Computed values

amorphous SiO2 surface model (OH coverage = 4.1 nm⁻²), band of the bend of OH bonded to Si (mixed with the Si-O stretch of OH bonded to Si; 3 modes per cell) at the reacting site after the step O-H* + O-HfBr3* → (O)2HfBr2* + HBr (earlier: HfBr4 binds at O-H and loses Br as HBr), A_cell = 1.5 nm² | r2SCAN+rVV10 (remark: one small patch, and a learned potential made the glass; the product may have lower forms; less sure, as it couples to atoms that were held) | proportion of the band due to the named motion 63 %
hydroxylated α-Al2O3(0001), with 15.3 bridging OH per nm², band of the bend of OH bonded to two Al (the higher in wavenumber of 2 such; one mode per cell) at the reacting site after the step O-H* + RuCp2 → O-Ru(C5H5)* + CpH, 1.4 nm² cell | r2SCAN+rVV10 (remark: the product may have lower forms; less sure, as it couples to atoms that were held) | proportion of the band due to the named motion 80 %